the gas-phase reaction SeHI → SeH + I by a collision-limit estimate on CCSD(T)//PBE0-D3(BJ) (remark: not checked against measurements; spin-orbit coupling is treated only roughly) => log10 of an upper bound on the high-pressure rate constant in s⁻¹ (200 °C) -3.0, log10 of an upper bound on the high-pressure rate constant in s⁻¹ (300 °C) 0.1, log10 of an upper bound on the high-pressure rate constant in s⁻¹ (400 °C) 2.3
the reaction iPr-dad* → 2 CH3CH(CH3)NCH* on Al/Co-terminated CoAl(110), iPr-dad: 1,4-diisopropyl-1,4-diazabutadiene by harmonic transition-state theory on RPBE//rev-vdW-DF2 => log10 of the forward rate constant in s⁻¹ (200 °C) 9.8, log10 of the forward rate constant in s⁻¹ (300 °C) 10.4, log10 of the forward rate constant in s⁻¹ (400 °C) 10.9, log10 of the backward rate constant in s⁻¹ (300 °C, per site at unit coverages) 3.0, log10 of the reaction probability per collision from the gas (300 °C) -1.8
oxygen vacancy in low-density amorphous InGaZnO4 (4.75 g/cm³), site-averaged by DD-PBE0 + transition-state theory with r²SCAN prefactors (remark: a learned potential made the glass; not checked against measurements; in r2SCAN it would probably ionise first at most sites; a larger cell would probably lower r2SCAN's barrier at most sites) => log10 of the lowest-barrier hop's rate per second (charge 0, the vacancy moves, at 100 °C) -9.8, log10 of the lowest-barrier hop's rate per second (charge 0, the vacancy moves, at 250 °C) -3.1, log10 of the lowest-barrier hop's rate per second (charge 0, the vacancy moves, at 400 °C) 0.7
diamond cubic Si, Mn on a lattice site (Mn_Si), charge +1, spin 1, about Td symmetry, nucleus: Si with 4 Si at 2.36 Å, 5.95 Å from the atom with the most spin, mean of 12 alike by hybrid DFT (HSE06) (remark: may be spin-contaminated; the isotropic part lacks core polarization) => isotropic ²⁹Si hyperfine coupling a 3.17 MHz, axial ²⁹Si hyperfine coupling b (A∥ = a + 2b) 1.73 MHz
Sb_Zr in ZrSi2(021) (Si-terminated, site depth 4.6 Å), axes c < a < b by rev-vdW-DF2 (remark: this method missed its lab check on pure metals; metastable, as a structure with a displaced host atom lies lower) => substitution energy (Sb taken from gaseous SbH3 minus 3/2 H2, Zr returned to solid Zr) 3.38 eV
Ru on Mo's site in free-standing monolayer 2H-MoS2 by rev-vdW-DF2 => most stable charge with Fermi level in mid gap 0.00 e
dissociation of BHOCH(CH2N(CH3)2)(CH3)* into dmap* and BH* on the Cu(111) surface, dmap: 1-dimethylamino-2-propoxide by optB88-vdW//rev-vdW-DF2 (remark: the same calculation in rev-vdW-DF2 missed its lab check) => activation barrier from the adsorbed reactant 1.50 eV
wurtzite AlN (space group P63mc), C on N's site, charge -1, no free-carrier scattering, 1e20 defects/cm³, averaged over directions by r²SCAN + T-matrix and Boltzmann transport (remark: this method missed its lab check on dopants that give free carriers; the change in the bonds probably reaches beyond the atoms calculated) => lattice thermal conductivity at 300 K (with only the defect's mass change) 343 W/(m K)
gaseous O, name: oxygen atom by ωB97M-V//ωB97X-D3(BJ) (remark: not checked against measurements) => adiabatic ionization energy 13.79 eV
amorphous indium gallium zinc oxide with an atomic ratio of In:Ga:Zn = 2:1:3, Zn atom (bonded to 5 O; 3.33 Å from the defect) at an O vacancy holding one H (charge -1; as H on metal; the missing O was bonded to 1 In, 1 Ga and 2 Zn; nearest metals In at 1.9 Å, Ga at 1.9 Å, Zn at 2.4 Å, Zn at 2.4 Å and Zn at 3.4 Å) by DFT (r2SCAN) (remark: such values missed their lab check; a learned potential made the glass; it may ionize in a larger cell; metals trap two of the electrons, and in HSE06 such forms are almost never as stable as charge +1) => quadrupole coupling C_Q of ⁶⁷Zn 35.6 MHz, field-gradient asymmetry η 0.41
rutile TiO2 with 2 Mg for Ti and 4 Ta for Ti in 12 formula units, lowest arrangement found, stress-free, space group Cmmm by DD-PBE0 on r²SCAN+rVV10 geometries (remark: not checked against measurements) => calculated band gap 3.6 eV
the aqueous equilibrium [AuCl3(H2O)] ⇌ [AuCl3(OH)]⁻ + H⁺ by ωB97M-V/SMD//B3LYP-D4 with 12 explicit outer waters (remark: this method missed its lab check; the method's mean absolute error on like measurements is 1.6 log units) => pKa at 25 °C 0.3, standard Gibbs energy of reaction at 25 °C 1.6 kJ/mol
clean W(110) surface, reaction MoOF4 → MoF4* + O* at a full inhibitor layer of aniline (bound by aniline → C6H6N* + ½ H2; 2.0 per nm²), lateral cell area 1.48 nm², under 10 Pa of gas by transition-state theory on rev-vdW-DF2//r²SCAN+rVV10 (remark: not checked against measurements; with estimated vibrations) => Arrhenius activation energy of the reaction from the adsorbed state (400 °C) 0.20 eV, log10 of the rate constant of the reaction from the adsorbed state in s⁻¹ (400 °C) 11.8, log10 of the reverse rate constant in s⁻¹ (400 °C) 7.5, log10 of the reaction probability per collision (400 °C) 0.0
reaction Ru(acac)3(g) + 15 SiHCl3(g) → RuSi(s) + 15/2 SiCl4(g) + 13/2 SiCl2(g) + 15/2 C2H2(g) + 7/2 H2(g) + 2 HCl(g) + 6 H2O(g), acac: acetylacetonate by optB88-vdW//rev-vdW-DF2 (remark: this method missed its lab check, putting depositions too far uphill) => electronic reaction energy 27.03 eV, reaction free energy with each gas at 1 bar (200 °C) 13.86 eV, reaction free energy with each gas at 1 bar (300 °C) 11.34 eV, reaction free energy with each gas at 1 bar (400 °C) 8.83 eV
β-Si3N4(0001) slab terminated by 6.0 NH2 and 6.0 NH per square nanometer of surface, N atom (in C6H23HfN6Ti; bonded to 2 C and Ti; one of 3 alike) of the adsorbed product of the step Hf-N-H* + Ti(NMe2)4 → Hf-N-Ti(NMe2)3* + HNMe2 (earlier: HfCl4 binds at N-H and loses Cl as HCl, then NH3 replaces the grafted group's Cl with NH2, releasing HCl (three times)), θ = 0.67 nm⁻² by HSE06 ΔSCF on r²SCAN+rVV10 geometries (remark: its lab check passed, but had no case like this; the product may have lower forms) => core-level N 1s binding energy (from the vacuum level of the adsorbate-free surface, calibrated to one measured line) 401.00 eV, core-level N 1s binding-energy shift (relative to the substrate's own line) 0.57 eV
unimolecular decomposition of NbO(NH2)2(g) to Nb(NH2)2(g) and O(g) by CCSD(T)//ωB97X-D3(BJ) (remark: not checked against measurements; some of this molecule's thresholds have a large triples correction) => bond dissociation energy at 0 K 7.99 eV
Co2Al5 intermetallic (space group P6_3/mmc, hexagonal) by RPBE//rev-vdW-DF2 => harmonic enthalpy of formation at 298 K -0.429 eV/atom
gas-phase ion-pair formation e⁻ + GaMe2(NCO) → GaMe2⁺ + NCO⁻ + e⁻ by r²SCAN-D4//ωB97X-D3(BJ) (remark: not checked against measurements) => thermochemical threshold energy at 0 K 7.20 eV
gas-phase ion-pair formation e⁻ + MoCl3(NMe2) → MoCl3⁻ + NMe2⁺ + e⁻ by ωB97M-V//ωB97X-D3(BJ) (remark: not checked against measurements; a ground state's spin is unsure; the ion is taken intact, though it has a lower isomer) => thermochemical threshold energy at 0 K 9.07 eV
Ge in place of one Mo atom 4.6 Å below the Mo/Si-terminated tetragonal MoSi2(110) surface by r²SCAN+rVV10 on rescaled rev-vdW-DF2 geometries (remark: the same calculation in rev-vdW-DF2 missed its lab check on pure metals) => substitution energy (Ge taken from solid Ge, Mo returned to solid Mo) 5.50 eV
t-ZrO2 (P42/nmc), pinned to the (101) surface mesh of the polar phase at +1% biaxial strain, own lowest-energy film orientation by r²SCAN+rVV10 (remark: this method missed its lab check) => mean static permittivity (at fixed strain) 50.3, static permittivity normal to the film (at fixed strain, with its fourfold axis at about 45° to the film's normal) 40.9, lowest principal static permittivity (at fixed strain) 17.9, middle principal static permittivity (at fixed strain) 65.3, highest principal static permittivity (at fixed strain) 67.7
hydroxylated α-cristobalite SiO2(101) with 4.9 single silanols per nm², reaction O-MoCl4* + NH3 → O-MoCl3(NH2)* + HCl (co-reactant's ligand exchange; following O-H* + MoCl5 → O-MoCl4* + HCl; the grafted Mo is bonded to one O of the surface), 1.63 nm² simulation cell by HSE06-D3(BJ)//r²SCAN+rVV10 with a ωB97M-V cluster correction (remark: r2SCAN+rVV10 missed its lab check on barriers) => activation barrier (from the adsorbed state) 1.37 eV, transition-state energy (relative to the separated reactants) -0.06 eV, reverse barrier (from the adsorbed products) 0.20 eV, overall barrier (largest rise from any state to a later one, desorption included) 1.68 eV
SiH3(NMe2) adsorbed on bare Cu2O(111), undissociated, 0.81 molecules/nm² by HSE06-D3//r²SCAN+rVV10 (remark: not checked against measurements; at best metastable, as a reacted form is lower in r2SCAN+rVV10) => adsorption energy (negative if bound) -1.79 eV
V_O in an a-SiO2 stack with Mo(110) electrodes on both sides and 1.8 excess O/nm², site in the amorphous SiO2 film with 2 Si bonds, 6.1 Å from the electrode's outermost plane at interface 2, 8.9×10¹³ cm⁻² by hybrid DFT (HSE06) (remark: one site in one model; includes a wider rearrangement of the stack; not checked against measurements) => formation energy at the electrode's Fermi level (against O2 molecules) 4.87 eV, scavenging energy to move this site's O into the electrode (negative if favourable) (between the electrode's inner atoms) 4.26 eV
HfH2(SH)⁺ formation from gas-phase HfH3(SH) (e⁻ + HfH3(SH) → HfH2(SH)⁺ + H + 2e⁻) by CCSD(T)//ωB97X-D3(BJ) (remark: not checked against measurements) => thermochemical threshold energy at 0 K 10.49 eV
Al8Mo3 intermetallic (space group C2/m, monoclinic), single-crystalline, specularity parameter p = 0, average over crystal orientations by PBEsol + a Boltzmann size-effect model (remark: not checked against measurements; its bulk resistivity comes from a calculation that missed its lab check; it has a gap in HSE06, so may be no metal) => thin-film resistivity at 295 K (5 nm thick) 656 μΩ cm, thin-film resistivity at 295 K (10 nm thick) 467 μΩ cm, thin-film resistivity at 295 K (20 nm thick) 356 μΩ cm, thin-film resistivity at 295 K (50 nm thick) 280 μΩ cm
a free-standing (001) film of 10 cation layers cut from rutile (P42/mnm) SnO2, bare by r²SCAN+rVV10 (remark: not checked against measurements) => effective coordination number in cation layer 1 (counted from the surface, mean of both faces) 4.0, effective coordination number in cation layer 2 (counted from the surface, mean of both faces) 5.9, effective coordination number in cation layer 3 (counted from the surface, mean of both faces) 6.0, effective coordination number in cation layer 4 (counted from the surface, mean of both faces) 6.0, effective coordination number in cation layer 5 (counted from the surface, mean of both faces) 6.0
zinc blende AlAs, pair made of a vacancy on the As sublattice and a vacancy on the Al sublattice (V_As–V_Al), lowest-energy configuration for each charge state by hybrid DFT (HSE06) (remark: not checked against measurements) => transition level above valence band (+1/0) 0.57 eV, pressure coefficient of the transition level's height above the valence band (+1/0) -21 meV/GPa, pressure coefficient of the transition level's depth below the conduction band (+1/0) 0 meV/GPa
gas-phase reaction Al(CH3)3 + Si(OH)2(OSiH3)2 → Al(OSi(OH)(OSiH3)2)(CH3)2 + CH4, second reactant: a molecular model of a geminal silanol; surface modeled: silica by transition-state theory with Eckart tunneling on PBE0-D3(BJ)//ωB97X-D3(BJ) (remark: not checked against measurements; overstated, as the saddle lies below the reactants) => log10 of the rate constant in cm³ molecule⁻¹ s⁻¹ (100 °C, high-pressure limit) -10.8, log10 of the rate constant in cm³ molecule⁻¹ s⁻¹ (200 °C, high-pressure limit) -11.7, log10 of the rate constant in cm³ molecule⁻¹ s⁻¹ (300 °C, high-pressure limit) -12.4, log10 of the rate constant in cm³ molecule⁻¹ s⁻¹ (400 °C, high-pressure limit) -12.8
non-crystalline Ga2O3, O atom (bonded to 3 Ga; 2.41 Å from the defect) at interstitial H (charge -1; as H on metal; nearest metals Ga at 1.5 Å, Ga at 2.3 Å, Ga at 3.0 Å, Ga at 3.4 Å and Ga at 3.5 Å) by DFT (r2SCAN) (remark: such values missed their lab check; a learned potential made the glass; usually not the lowest form at this charge; includes a lasting rearrangement of the glass) => quadrupole coupling C_Q of ¹⁷O 6.60 MHz, field-gradient asymmetry η 0.82
gas-phase dissociative electron attachment e⁻ + CH2=CMeCOOMe → CH3OCO⁻ + CH3CCH2, parent molecule: methyl methacrylate by PBE0-D3(BJ)//ωB97X-D3(BJ) (remark: not checked against measurements) => thermochemical threshold energy at 0 K 3.11 eV
hydroxylated monoclinic HfO2(-111), with 2.3 terminal OH and 2.3 bridging OH per nm², surface Hf atom (bonded to 6 O, and to O of the adsorbate; 1.8 Å below the adsorbate-free surface's top heavy atom) beside intact adsorbed tBuCOOH, coverage 0.76 per nm² by HSE06 ΔSCF on r²SCAN+rVV10 geometries (remark: its lab check passed, but had no case like this; at best metastable, as a reacted form is lower; less sure for a transition metal in a compound) => core-level Hf 4f7/2 binding-energy shift (relative to the substrate's own line) 0.23 eV